First-principles data

- Y8GaP3Se4 (space group R-3m): r2SCAN Y-4d N(EF) per eV per Y atom 0.41, Ga-4s N(EF) per eV per Ga atom 0.002, Ga-4p N(EF) per eV per Ga atom 0.35, P-3p N(EF) per eV per P atom 0.058, Se-4p N(EF) per eV per Se atom 0.067
- Ba2Ta3WO12 (space group R-3m): r2SCAN+U principal EFG component Vzz at the Ba site -1.75 ×10²¹ V/m², Ba quadrupolar asymmetry parameter ηQ 0.00, Ba quadrupolar coupling constant CQ (absolute value) 9.99 MHz, highest nuclear quadrupole resonance frequency of barium 4.99 MHz, principal EFG component Vzz at the Ta site -12.2 ×10²¹ V/m², Ta quadrupolar asymmetry parameter ηQ 0.09
- Cs3PdCl6 (space group P21/c): r2SCAN+rVV10 cell volume per atom 33.9 Å3/atom
- VMoRh6 (space group P4/mmm): r2SCAN enthalpy of formation -0.31 eV per atom
- La3Al2 (space group Immm): r2SCAN worst-axis ρ0λ 28.8 ×10⁻¹⁶ Ω m²
- CeAmS3 (space group Pnma): HSE06 calculated smallest direct band-gap energy Eg,dir 1.43 eV
- ScMgAl (space group P63/mmc): r2SCAN cell volume per atom 20.1 Å3/atom
- C20H14F4I2N4O2 (space group P-1): r2SCAN+rVV10 electron density-of-states effective mass 3.1 mₑ, effective density of states in the conduction band at room temperature 1.4e+20 cm^-3, splitting between the lowest and second-lowest conduction bands 0.10 eV, effective hole mass 4.0 mₑ, hole DOS mass mdh 3.6 mₑ, 300 K effective density of valence-band states NV 1.7e+20 cm^-3